DFT-HSE06 run on HgBa2S3(101) slab [Pnma], outermost layer Hg, subsurface 2 S, from the bulk band edges finished: ionization potential = 5.8 eV
r²SCAN+rVV10 run on rock-salt CsH [Fm-3m], (111) surface, ending in half a plane of H over Cs, from the bulk band edges finished: ionization potential = 4.3 eV
r²SCAN+rVV10 run on Sn2KBr5(102) slab [I4/mcm], outermost layer Sn, subsurface Br, from the bulk band edges finished: ionization potential = 6.1 eV
DFT-HSE06 run on FeLa3SiS7(11-20) slab [P6_3], outermost layer half a layer of Fe2Si2S2, subsurface 2 S, from the bulk band edges finished: ionization potential = 4.6 eV
DFT-r2SCAN run on Ag3NSeO3(11-20) slab [R3c], outermost layer Ag, subsurface O, from the bulk band edges finished: ionization potential = 5.5 eV
DFT-r2SCAN run on Sn2OCN2(001) slab [Pccn], outermost layer half a layer of O, subsurface N, from the bulk band edges finished: ionization potential = 5.4 eV
DFT-HSE06 run on GdCu2O4 [C2/c], (111) surface, ending in O over O and GdO, from the bulk band edges finished: ionization potential = 6.2 eV
DFT-r2SCAN run on AlI3O9(11-20) slab [P6_3], outermost layer O, subsurface IO, half a layer of O, O, 2 I, half a layer of O, O, O and O, from the bulk band edges finished: ionization potential = 8.5 eV
r²SCAN+rVV10 run on UTe4Br5(001) slab [P-1], outermost layer Br, subsurface Te, from the bulk band edges finished: ionization potential = 5.7 eV
DFT-HSE06 run on CrMn2SbO6(101) slab [P2_1/c], outermost layer O, subsurface O, O and Mn2CrSb, from the bulk band edges finished: ionization potential = 6.7 eV
DFT-r2SCAN run on Ga4NbO8 [C2/m], (010) surface, ending in Ga4NbO8 over Ga4NbO8, from the bulk band edges finished: ionization potential = 4.5 eV
DFT-HSE06 run on C7H14AgF3O3S4Si(10-1) slab [P2_1], outermost layer F, subsurface 2 H (out of H4F), half a layer of H2C4O2, O, H2F (out of H4F), SF, S, C and 2 H, from the bulk band edges finished: ionization potential = 6.3 eV
DFT-HSE06 run on PdBaTe(10-11) slab [P6_3/mmc], outermost layer half a layer of Ba, subsurface Pd, from the bulk band edges finished: ionization potential = 2.4 eV
DFT-HSE06 run on Ca4Hf4O11 [Pm], (010) surface, ending in half a plane of Ca2O over 2 O, from the bulk band edges finished: ionization potential = 3.4 eV
DFT-HSE06 run on Cd4TeSe3(010) slab [Pmm2], outermost layer CdSe, subsurface CdSe and CdTe, from the bulk band edges finished: ionization potential = 6.0 eV
DFT-HSE06 run on SiO2(100) slab [C2/c], outermost layer SiO, subsurface O, from the bulk band edges finished: ionization potential = 10.9 eV; vs expt.: SiO2 (amorphous): ionisation energy 9.4 eV
DFT-HSE06 run on CaY2O4 [Fd-3m], (100) surface, ending in half a plane of Ca over 2 O, from the bulk band edges finished: ionization potential = 6.0 eV
DFT-r2SCAN run on LuMoO4Br [P-1], (001) surface, ending in O over Br and Mo, from the bulk band edges finished: ionization potential = 8.3 eV
DFT-r2SCAN run on BiGaNi2Zr2(112) slab [I-42d], outermost layer Zr, subsurface Zr and 2 Ni, from the bulk band edges finished: ionization potential = 3.5 eV
DFT-r2SCAN run on BiNiLa(100) slab [F-43m], outermost layer half a layer of Ni, subsurface LaBi, from the bulk band edges finished: ionization potential = 3.6 eV
DFT-HSE06 run on Cu2CdSiSe4 [I-42m], (103) surface, ending in Se over Si, from the bulk band edges finished: ionization potential = 5.7 eV
DFT-HSE06 run on TcP3(201) slab [Pnma], outermost layer P, subsurface P, P and P, from the bulk band edges finished: ionization potential = 5.7 eV
r²SCAN+rVV10 run on Ca5Ga2Sb6 [Pbam], (010) surface, ending in Sb over Sb and Ca, from the bulk band edges finished: ionization potential = 3.9 eV
DFT-HSE06 run on C2H5AgN2O5(010) slab [P2_1/c], outermost layer 2 O, subsurface H, from the bulk band edges finished: ionization potential = 6.9 eV
r²SCAN+rVV10 run on LuTlSe2(01-12) slab [R-3m], outermost layer Se, subsurface TlLu, from the bulk band edges finished: ionization potential = 5.2 eV
DFT-r2SCAN run on Na2CN2 [C2/m], (20-1) surface, ending in N over Na, from the bulk band edges finished: ionization potential = 4.5 eV
DFT-r2SCAN run on V2Ba2O7(100) slab [P-1], outermost layer half a layer of O, subsurface O, from the bulk band edges finished: ionization potential = 7.4 eV
DFT-HSE06 run on PdNiO3(01-12) slab [R-3], outermost layer 2 O, subsurface Ni, from the bulk band edges finished: ionization potential = 7.2 eV
DFT-r2SCAN run on VTiMnSe2S2(001) slab [Cm], outermost layer Se, subsurface TiS, from the bulk band edges finished: ionization potential = 5.0 eV
DFT-r2SCAN run on Li4GeO4(221) slab [Cmcm], outermost layer half a layer of Li, subsurface Li, 2 O (out of LiO2), Li (out of LiO2), O, Li, GeO, half a layer of Li and GeO, from the bulk band edges finished: ionization potential = 5.0 eV
r²SCAN+U run on Cr2S3O12(0001) slab [R-3], outermost layer Cr, subsurface 3 O, from the bulk band edges finished: ionization potential = 8.0 eV
DFT-HSE06 run on Pb4NaCs3(010) slab [Cmcm], outermost layer Cs, subsurface 2 Pb, from the bulk band edges finished: ionization potential = 2.4 eV